compound	symmetry	case	method	remark	result
elpasolite cesium sodium scandium chloride	-	-	r2SCANh	-	theoretical direct gap Eg,dir 5.283 eV
W2O5 (tungsten pentoxide)	C2/c	-3% (001) biaxial strain, out-of-plane dimension fixed	AM05	-	D(E) averaged from about 0.4 eV below to about 0.4 eV above EF 0.307 states/eV per atom; E_strain 28.57 meV/atom; mean in-plane stress σ∥ (positive = tensile) -13.46 GPa
AgMg3Nb6	Amm2	constrained to the Nb6AgHg3 lattice	r²SCAN	-	elastic Debye temperature θD 322.9 K
GeMn4Ru	Cmmm	-	GGA-PBEsol	doubtful; without LO-TO splitting	highest Γ-point phonon frequency 283 1/cm
CdBeSeTe	R3m	-	PET-OMat-S+D3(BJ) (machine-learned potential)	-	E_f -0.29 eV per atom
cubic Laves phase Pt2Pu	-	-	PBEsol+SOC	-	magnetization M 1.57 μB per atom
Rh7Al	Fm-3m	-2.25% biaxial strain in the (001) plane	r²SCAN	-	D(E) averaged from about 0.2 eV below to about 0.2 eV above EF 0.936 states/eV per atom; E_strain 19.30 meV/atom; mean in-plane stress σ∥ (positive = tensile) -10.18 GPa
Hg2Ge2PAs3	C2	+0.5% biaxial strain in the (001) plane	SG4	-	volume per atom 24.4 Å³/atom